DFT results

Compound & Symmetry & System & Functional & Remark & Theoretical energy band gap [eV] & lab value \\
\hline
ordered NiGa$_{0.5}$Al$_{1.5}$O$_4$ & #20 & - & DFT (r2SCAN) & - & 3.02 & - \\
Be$_7$Zn$_7$Se$_{10}$S$_4$ & #143 & - & DFT (r2SCAN) & - & 3.30 & - \\
Ni$_2$Cu$_2$KS$_3$ & #99 & - & DFT (r2SCAN) & - & 0.00 & - \\
ThBiAcO$_6$ & #44 & - & hybrid DFT (HSE06) & - & 0.86 & - \\
V$_2$BaO$_2$F$_8$ & #177 & start: r²SCAN & GW (G₀W₀@r²SCAN) & - & 7.99 & - \\
VMnF$_7$ & #12 & - & r²SCAN+U & - & 0.93 & - \\
CuBaCl$_4$ & #36 & - & r²SCAN+rVV10 & - & 0.41 & - \\
Na$_2$W$_4$O$_{13}$ (sodium tetratungstate) & #2 & - & DFT (r2SCAN) & - & 2.91 & band gap = 3.1 eV \\
SnGeSiS$_6$ & #14 & - & r²SCAN+rVV10 & - & 1.41 & - \\
LiTi2WN5 & Cm & no spin & DFT (r2SCAN) & - & 0.66 & - \\
Ga$_2$CuSi$_2$ & #164 & - & DFT (r2SCAN) & - & 0.00 & - \\
Bi$_3$O$_2$S$_2$F & #107 & - & hybrid DFT (HSE06) & - & 1.16 & - \\
ordered AgThNTe$_{0.5}$Se$_{0.5}$ & #99 & - & hybrid DFT (HSE06) & - & 1.61 & - \\
Ta$_2$ZrGe$_3$ & #62 & - & DFT (r2SCAN) & - & 0.00 & - \\
Cu$_2$Ho$_2$O$_5$ & #33 & - & DFT (r2SCAN) & 4f levels left out & 1.46 & - \\
InGa3Te8Cl12 & R32 & - & hybrid DFT (HSE06) & - & 1.98 & - \\